{"formula": "clean Ge(100)-p(2×2) surface with asymmetric dimers", "case": "C atom (in CH3; bonded to 3 H, and to Ge of the surface) of reacted AlMe2Cl (split into CH3AlCl (on Ge) and CH3 (on Ge)), at a coverage of 0.78/nm²", "xc": "r2SCAN on r2SCAN+rVV10 geometries", "remark": "other products may be lower", "ground-state q_Bader(C) [e]": -0.30, "C Bader charge (core-hole state, incl. hole charge) [e]": -1.21, "ΔN_Bader of the adsorbate (core-hole state minus ground state, overestimates charge transfer)": 0.45}
{"formula": "gas-phase reaction MoO(OiPr)4 → Mo(O)H(OiPr)3 + Me2CO", "xc": "ωB97M-V", "remark": "not checked against measurements", "single-step enthalpy barrier at 298 K [kJ/mol]": 160.7, "one-step Gibbs energy of the transition state relative to the reactants at 298 K and 1 bar [kJ/mol]": 162, "one-step Gibbs energy of the transition state relative to the reactants at 500 K and 1 bar [kJ/mol]": 161, "one-step Gibbs energy of the transition state relative to the reactants at 700 K and 1 bar [kJ/mol]": 160, "single-step entropy of activation, ΔS‡, at 298 K and 1 bar [J/(mol K)]": -3}
{"formula": "clean NiO(100) with adsorbed H2S", "case": "0.73 intact molecules per nm²", "xc": "r2SCAN+rVV10", "remark": "no Hubbard U", "deformation energy of the substrate [eV]": 0.08, "energy cost of distorting the adsorbate from its free geometry to its adsorbed geometry [eV]": 0.00, "ΔE_int of the deformed adsorbate and slab [eV]": -0.76, "nonlocal vdW term of the adsorption energy [eV]": -0.18, "ΔZPE of adsorption [eV]": 0.06, "highest adsorbate harmonic frequency [1/cm]": 2664}
{"formula": "Cu(111) with adsorbed BHI", "xc": "optB88-vdW//rev-vdW-DF2", "remark": "the same calculation in rev-vdW-DF2 missed its lab check; some starts fell apart, so it may be short-lived", "formation energy w.r.t. BH3(g) + HI(g) + H2(g) [eV]": -1.54}
{"formula": "amorphous In-Ga-Zn oxide (In:Ga:Zn = 1:1:4)", "case": "11 O atoms (those within 4 Å of the defect) at an O vacancy (charge 0; the missing O was bonded to 2 Ga and 1 Zn; nearest metals Ga at 1.4 Å, Ga at 1.6 Å, Zn at 1.7 Å, Ga at 3.1 Å and Ga at 3.5 Å)", "xc": "DFT (r2SCAN)", "remark": "not checked against measurements; a learned potential made the glass", "initial-state contribution to the mean oxygen 1s binding-energy shift from the same atoms in the absence of the defect [eV]": 0.04}
{"formula": "dimerized Si(100)-(2×1) surface saturated with one H atom per dimer atom", "case": "tetrakis(dimethylamido)hafnium adsorbed on a full inhibitor layer of butylphosphonic acid (bound by BuPO3H2 + H* → PC4H10O3* + H2; 5.1 per nm²), 1.18 nm² periodic slab, gas held at 10 Pa", "xc": "transition-state theory on optB88-vdW//r2SCAN+rVV10", "remark": "not checked against measurements; with estimated vibrations", "log10(θ) at adsorption-desorption equilibrium for the intact molecule, 250 °C, reactions ignored": -5.6}
{"formula": "zincblende silicon carbide", "case": "C-site Sn, neutral charge state, defect density 1×10²⁰ cm⁻³", "xc": "r2SCAN + T-matrix and Boltzmann transport", "remark": "this method missed its lab check; may not be converged in the phonon mesh", "lattice thermal conductivity at room temperature with a boundary scattering length of 20 nm [W/m-K]": 28.1, "lattice thermal conductivity at room temperature with a boundary scattering length of 100 nm [W/m-K]": 58.5, "lattice thermal conductivity at room temperature with a boundary scattering length of 1000 nm [W/m-K]": 90.5}
{"formula": "amorphous Si:H at 10 at.% H concentration (cell composition H12Si108)", "case": "reaction Si-H + H2O → Si-OH + H2 of one molecule with one Si-H bond, at one 1.5 Å bond picked for a low transition state, with the attacked Si bonded to H at 1.50, Si at 2.32, Si at 2.37 and Si at 2.38 Å, and the leaving H to 1 Si", "xc": "transition-state theory on r2SCAN+rVV10", "remark": "not checked against measurements; a learned potential made the glass; other bonds change too; some cells of the glass have a lower form; no tunnelling or back reaction", "log10 of the reaction rate per bond in s⁻¹ at 400 °C, in equilibrium with the gas at 1 bar": -5.1, "log10 of the reaction rate per bond in s⁻¹ at 900 °C, in equilibrium with the gas at 1 bar": -0.4}
{"formula": "the gas-phase dissociative electron attachment e⁻ + TeO(OH)2 → Te(OH)2 + O⁻", "xc": "CCSD(T)//ωB97X-D3(BJ)", "remark": "not checked against measurements", "thermochemical threshold E_th(0 K) [eV]": 2.83}
{"formula": "(101) surface of α-cristobalite SiO2 with a single-silanol density of 4.9 nm⁻²", "case": "etch step (*O)3Si(NH2) + HF(g) + H2O(g) → (*O)2SiF(NH2) + *OH + H2O(g) (HF breaking the Si-O back bond, with H2O as the proton's relay), 1.63 nm² surface cell", "xc": "HSE06-D3(BJ)//r2SCAN+rVV10 with a ωB97M-V cluster correction", "remark": "not checked against measurements; a better way to the gas may need less", "desorption energy E_des of the volatile product [eV]": 0.51}
{"formula": "B2 RhY", "sg": "#221", "case": "after r2SCAN structural relaxation", "xc": "LAK + Boltzmann transport with a constant mean free path", "remark": "the same calculation in r2SCAN missed its lab check; the mean Hall coefficient's sign depends on the scattering that is assumed", "Hall carrier density at 295 K from the absolute value of the average Hall coefficient [×10²² cm⁻³]": 21.8, "Hall mobility at 295 K normalized to a 1 nm mean free path [cm2/V·s]": 0.195}
{"formula": "decomposition of HCOOH* to HCOO* + H* over Mo(110) in the presence of coadsorbed cyclopentadienyl (Cp) at 2.3 nm⁻²", "case": "surface cell area 1.75 nm²", "xc": "harmonic transition-state theory on RPBE//rev-vdW-DF2", "remark": "any barrier to entering the layer is left out", "log10 of the reactive sticking coefficient at 300 °C, neglecting site blocking by the layer": -5.5}
{"formula": "Ti at the (10-13)[1-210] symmetric tilt grain boundary in hcp Ru", "case": "1.5 solute atoms per nm²", "xc": "RPBE", "remark": "the same calculation in r2SCAN missed its lab check", "segregation energy at the most favorable segregation site, referenced to the lowest-energy bulk Ru site (negative means segregation is favorable) [eV]": -0.41}
{"formula": "amorphous oxide of In and Zn in the atomic ratio 1:1", "case": "O atom (bonded to 4 Zn; 2.62 Å from the defect) at interstitial H (charge -1; as H on metal; nearest metals Zn at 1.7 Å, In at 1.9 Å, Zn at 2.5 Å, Zn at 3.2 Å and In at 3.3 Å)", "xc": "LAK on r2SCAN geometries", "remark": "such values missed their lab check; a learned potential made the glass; usually not the lowest form at this charge", "electric quadrupole coupling constant C_Q of the O-17 nucleus [MHz]": 1.81}
{"formula": "1T-hafnium disulphide", "sg": "#164", "case": "Hf-site Ge", "xc": "DD-RSH-CAM", "remark": "a charge may not be stable", "PL band width W(300 K) for hole capture by the -1 state [eV]": 0.36}
{"formula": "a-SiOCN containing 11 at.% H (Si40O40N18C10H14 cell)", "case": "one CH4 molecule, transition state at the bottleneck of one cell, ring of 9 Si, 6 N and 3 O atoms, centered 1.74 Å from the nearest atom of the unperturbed glass, shortest contact H–H 1.84 Å", "xc": "r2SCAN+rVV10", "remark": "the glass is a bond-switching model", "highest harmonic frequency of the guest (host atoms fixed) [1/cm]": 3360, "2nd highest harmonic vibrational wavenumber of the guest in the rigid glass [1/cm]": 3210, "3rd highest harmonic frequency from the guest-only partial Hessian [1/cm]": 3150, "ω_harm of the guest (4th highest mode, fixed host) [1/cm]": 3040, "ω_harm of the guest (5th highest mode, fixed host) [1/cm]": 1570, "ω_harm of the guest (6th highest mode, fixed host) [1/cm]": 1550}
{"formula": "F-substituted hydroxylated α-Al2O3(0001), initially 15.3 bridging OH per nm², with 15.3 per nm² of them replaced by F", "case": "reaction OH(surface) + 1/2 F2(g) → F(surface) + 1/2 O2(g) + 1/2 H2(g), 1.37 nm² surface cell", "xc": "HSE06//r2SCAN+rVV10", "remark": "not checked against measurements", "mean energy change of the reaction on going from zero to this coverage [eV]": -0.78}
{"formula": "supported Mo_3 cluster on bare β-phase Si3N4(0001)", "case": "most stable structure located, not reacted with the substrate", "xc": "r2SCAN+rVV10", "remark": "this method missed its lab check; an atom lies within the surface; the surface is metastable, as it has a lower form", "energy required to detach a single atom from the cluster onto the bare surface as an isolated adatom [eV]": -0.02}
{"formula": "gas-phase reaction Al2(N(CH3)2)6 → 2 Al(N(CH3)2)3", "xc": "r2SCAN-D4//PBE0-D3(BJ)", "remark": "not checked against measurements", "ΔH_d at 298 K (dissociation) [kJ/mol]": 194.8}
{"formula": "pristine W(110)", "case": "Mo(CO)6 adsorbed on a full inhibitor layer of methanesulfonic acid (bound by MeSO3H → CH3SO3* + ½ H2; 6.1 per nm²), 1.48 nm² supercell", "xc": "rev-vdW-DF2//r2SCAN+rVV10", "remark": "not checked against measurements", "E_ads of the molecule (negative = bound) [eV]": -0.29}
{"formula": "gas-phase protolysis RuCp2 + N2H4 → Ru(NH2NH)Cp + CpH", "xc": "transition-state theory with Eckart tunneling on r2SCAN-D4//ωB97X-D3(BJ)", "remark": "the same calculation in ωB97M-V missed its lab check on rates; part of the path wasn't followed, so the barrier may be higher", "log10 rate constant (cm3 molecule-1 s-1, 100 °C, high-P limit)": -37.3, "log10 rate constant (cm3 molecule-1 s-1, 200 °C, high-P limit)": -31.6, "log10 rate constant (cm3 molecule-1 s-1, 300 °C, high-P limit)": -28.4, "log10 rate constant (cm3 molecule-1 s-1, 400 °C, high-P limit)": -26.2}
{"formula": "aluminum antimonide", "case": "Ti at an interstitial site, μ_i = μ_i(pure element) for every species", "xc": "r2SCAN+rVV10 with HSE06 band edges", "remark": "a lower state may be missing; not checked against measurements", "formation energy with the Fermi level at midgap [eV]": 0.95, "equilibrium charge state for a mid-gap Fermi level [e]": 1}
{"formula": "gas-phase dissociative ionization e⁻ + AcOEt → CH3CHOC(O)CH3⁺ + H + 2 e⁻", "case": "parent molecule: ethyl acetate", "xc": "CCSD(T)//ωB97X-D3(BJ)", "thermochemical threshold E_th(0 K) [eV]": 10.79}
{"formula": "the aqueous half-reaction [MnCl4(H2O)2]⁻ + e⁻ ⇌ [MnCl4]²⁻ + 2 H2O", "xc": "r2SCAN-D4/SMD//B3LYP-D4 with 12 explicit outer waters", "remark": "the method's mean absolute error on like measurements is 0.30 V", "E°_red (vs. SHE) [V]": 0.84}
{"formula": "a-In–Ga–Zn–O with cation ratio In:Ga:Zn = 2:1:1", "case": "O atom (neighbours In at 2.15 Å (which has 6 O), In at 2.19 Å (6 O), In at 2.25 Å (6 O), In at 2.27 Å (6 O)), undefected host, quenched structure no. 3, broadening width 1 eV, energies corrected to reproduce the experimental peak in ZnO", "xc": "r2SCAN with a full core hole", "remark": "such values missed their lab check; a learned potential made the glass", "E_onset (O K-edge, σ = 0.25 Mb) [eV]": 531.43, "spectral centroid E_c of the oxygen K-edge absorption in the range 528 to 548 eV [eV]": 538.24, "1st peak energy in O K-XANES (of 3 peaks) [eV]": 533.4, "energy of the 2nd of 3 peaks in the O K-edge XANES [eV]": 538.7, "O K-edge absorption peak energy (3rd of 3 peaks) [eV]": 546.9}
{"formula": "m-hafnium dioxide", "case": "Hf-site Co, M_tot = 5 μ_B at q = 0, M_tot = 4 μ_B at q = -1", "xc": "DD-r2SCAN", "remark": "the same atoms are lower as another defect", "(0/-1) acceptor level above the valence band [eV]": 1.34, "(0/-1) acceptor level below the conduction band [eV]": 5.24}
{"formula": "ceria (cerium(IV) oxide)", "case": "Ti at an interstitial site", "xc": "r2SCAN with HSE06 band edges", "remark": "a lower state may be missing; less sure for a partly filled d or f shell; r2SCAN misplaces the host's 4f levels; the host's gap may be too narrow", "(+4/+2) transition level above the valence band [eV]": 2.08, "(+4/+2) transition level below the conduction band [eV]": 1.54}
{"formula": "bare anatase TiO2(101)", "case": "ordered monolayer of the thiol C18H38S (R-SH → RS* + H*, R = octadecyl, H* on a surface anion), 5.17 molecules per nm², 2 per cell", "xc": "rev-vdW-DF2", "remark": "this kind of calculation missed its lab check; not every molecule is bonded to the surface; protons moved, so the layer isn't quite the equation's product", "height of the monolayer's topmost atom above that of the uncoated surface, excluding hydrogen atoms [angstrom]": 22.8}
{"formula": "InGaZnO4 in the amorphous phase", "case": "Zn atom (bonded to 4 O; 3.55 Å from the defect) at an O vacancy holding one H (charge -1; as H on metal; the missing O was bonded to 2 Ga and 1 Zn; nearest metals Ga at 1.9 Å, Zn at 2.1 Å, Ga at 2.7 Å, Ga at 3.1 Å and Zn at 3.4 Å)", "xc": "LAK on r2SCAN geometries", "remark": "such values missed their lab check; a learned potential made the glass; it may ionize in a larger cell; metals trap two of the electrons, and in HSE06 such forms are almost never as stable as charge +1", "⁶⁷Zn NQCC (C_Q) [MHz]": 32.5}
{"formula": "Al2O3 on (0001)-oriented GaN", "case": "O atom (bonded to 2 Al at 1.82 to 1.90 Å and 1 Ga at 1.90 Å; 1.0 Å into the amorphous Al2O3 from the interface at the Ga face (0001) of GaN) in a stack", "xc": "r2SCAN ΔSCF on HSE06 geometries", "remark": "atoms' shifts narrowly missed their lab check; one small model of the interface; the glass has partly ordered", "O 1s chemical shift from the average binding energy in the bulk-like region of the amorphous Al2O3 [eV]": -0.52}
{"formula": "Al(N(CH3)2)2Cl* dissociation to Al(N(CH3)2)Cl* + N(CH3)2* on the Al/Co termination of CoAl(110)", "xc": "rev-vdW-DF2", "remark": "this method missed its lab check; the barrier may be far too high, as the path may not begin at the reactant's lowest pose", "barrier height from the adsorbed reactant to the transition state [eV]": 0.56, "apparent activation energy relative to the gas-phase reactant [eV]": -2.06}
{"formula": "CH2NH(a) → CH2N(a) + H(a) on the Si-terminated (112) face of the tetragonal polymorph of WSi2", "xc": "r2SCAN+rVV10//rev-vdW-DF2", "remark": "not checked against measurements", "reaction energy at infinite separation of the adsorbed species [eV]": -0.30}